First-principles data

formula; case; method; remark; bond distance of the new Al-N bond in the product state [Å]
GaN(0001) with H background coverage around the reaction site; "reaction AlCl3(g) + NH2* → NH(AlCl2)* + HCl(g) (exchange with a surface group; the two bonds swap partners) at a surface Ga atom, three-quarters of the surface atoms H-terminated, an adjacent Ga among them, A = 1.05 nm² per cell"; r2SCAN+rVV10; the surface rearranged as it relaxed; 1.76